We ran r²SCAN+rVV10 on the reaction Si-C + NH3 → Si-NH2 + H-C of one molecule with one Si-C bond in amorphous hydrogenated silicon carbide (a-SiC:H) containing 42 at.% hydrogen (Si40C44H60 model) (one representative site: d(Si–C) = 1.9 Å, attacked Si neighbors 4 C, leaving C neighbors 2 H + 2 Si, ∠Si–C–X = 106°, 108°, 109° from this bond) (remark: this method missed its lab check on reaction energies; the glass is a bond-switching model) and found that its E(product) − E(empty glass) − E(free molecule) is 1.72 eV.
When a Zn atom (bonded to 4 O at 1.95 to 2.01 Å) in amorphous In-Zn oxide (In:Zn = 1:1) (defect-free, quenched sample 4) is calculated with LAK on r²SCAN geometries (remark: such values missed their lab check; a learned potential made the glass), the ⁶⁷Zn NMR quadrupolar coupling parameter C_Q is 25.6 MHz.
We ran B3LYP-D4/C-PCM on the third transition state in the aqueous cleavage of the Si-N bond of Si(NHSiH3)3-NH2 (a cluster model of silicon nitride) by HF with H3PO4 (3 further explicit waters, etchant at 1 mol/L, its parts already together, associative path; at this point: Si-F forms and 2 H transfers) and found that its Si–N(leaving group) distance is 1.965 angstrom, its magnitude of the imaginary frequency ν‡ is 36 1/cm, its d(Si–F) of the forming bond is 2.585 angstrom and its ∠(forming bond, bond to LG) is 80 °.
We ran HSE06//r²SCAN+rVV10 on the reaction HBr(g) → HBr(surface, split or whole) on HBr/anatase-TiO2(101) (coverage 3.4 nm⁻², clean starting surface) (1.16 nm² surface cell) (remark: not checked against measurements) and found that its mean energy of reaction for building up this coverage from zero is -0.97 eV and its mean energy of reaction for raising the coverage from 2.6 per nm² to this value is -0.99 eV.
When vacancy-mediated Ru diffusion on the Cu sublattice in Cu (Fm-3m) (path: the lowest for long-range travel) is calculated with RPBE, the activation energy for migration is 1.22 eV.
When the reaction Ru(CH3)Cp(CO)2(g) + 16 O3(g) → Ru(s) + 6 CO2(g) + 2 CO(g) + 16 O2(g) + 4 H2O(g) is calculated with r²SCAN+rVV10//rev-vdW-DF2 (remark: this method missed its lab check, putting depositions too far uphill), the ΔE_rxn (electronic) is -60.33 eV, the reaction Gibbs energy at 200 °C with all gaseous species at partial pressures of 1 bar is -67.65 eV, the reaction Gibbs energy at 300 °C with all gaseous species at partial pressures of 1 bar is -69.22 eV and the reaction Gibbs energy at 400 °C with all gaseous species at partial pressures of 1 bar is -70.75 eV.
When the gas-phase reaction HfCpCl3 + cyclo[OSiH2OSiH2OSiH2] → Hf(OSiH2OSiH2OSiH2Cl)CpCl2 (second reactant: a molecular model of a siloxane ring of three Si; surface modeled: silica) is calculated with ωB97M-V//ωB97X-D3(BJ), the Eckart tunneling correction factor for the highest transition state at 100 °C is 1, the Eckart tunneling correction factor for the highest transition state at 200 °C is 1, the Eckart tunneling correction factor for the highest transition state at 300 °C is 1 and the Eckart tunneling correction factor for the highest transition state at 400 °C is 1.
We ran ωB97M-V/SMD//B3LYP-D4 on solution-phase Si–F scission by NH3 (halogen-etched silicon model cluster Si(SiH3)3–F, water as solvent) (associative pathway, 3 additional explicit waters, etchant concentration 1 mol/L) (remark: this method missed its lab check; the change with temperature is unreliable) and found that its effective activation Gibbs energy at 80 °C (maximum rise above the lowest preceding minimum, reactants included) is 87.5 kJ mol⁻¹ and its per-bond log10 TST rate (rate in s⁻¹) for 1 M etchant at T = 80 °C is -0.1.